rev-vdW-DF2 gives the band of the umbrella of CH3 bonded to Al (one mode per cell) at the reacting site after the step AlMe3 → AlMe2* + Me* on uncovered (111) face of rhodium (1.0 nm² per periodic cell) (remark: not checked against measurements; the product may have lower forms) an IR intensity per cell with the field normal to the surface of 5.7 km/mol.
r2SCAN+rVV10 predicts that Si2H6 adsorbed on fluorinated anatase TiO2(101), with 5.2 terminal F and 5.2 bridging F per nm² (coverage 0.86 per nm², reacted: split into 2 × SiH3 (on F), 1 Si-Si bond opened) (remark: not checked against measurements; electrons probably enter the slab's conduction band, so it's sensitive to the cell and method; other products may be lower) has an adsorption energy with surface reaction, referenced to the gas-phase molecule (exothermic negative) of -1.53 eV.